DFT results

crystal; space group; case; method; remark; result
Br₃CsMn; P6₃/mmc, No. 194; (0001) plane strained biaxially by -2%; r²SCAN; not the ground state; electron effective mass 1.41 m₀
Al₂B₂NiV₂; Cmmm, No. 65; (001) plane strained biaxially by -2%; GGA-PBEsol; -; "near-Fermi-level density of states (DOS, window half-width ≈ 0.2 eV) 0.594 states/eV per atom; energy difference ΔE with respect to the unstrained lattice 10.35 meV atom⁻¹; half-trace of the in-plane stress tensor (compression negative) -7.968 GPa"